Calculations on the (1 0 0) facet of lutetium hafnium oxide Lu4Hf3O12 [P-1] (film thickness 12.0 Å) with r2SCAN yield an E_vac − E_CBM of 1.69 eV. With TM, we obtain for Ti substituting for Cd in chalcopyrite CdGeP2 [I-42d] (1 in 8) (remark: doubtful: it includes the strain energy of another functional's geometry) a substitutional energy of -0.14 eV. Calculations on Pb6STe5 (10-10) [P-3m1] (film thickness 7.8 Å) with LDA yield a calculated smallest direct gap of 0.552 eV. Calculations on the Mg-Pd-Ag compound Mg5PdAg4 [P4/mmm] with HSE06 yield a D(E) averaged from about 0.2 eV below to about 0.2 eV above EF of 0.274 states/eV per atom.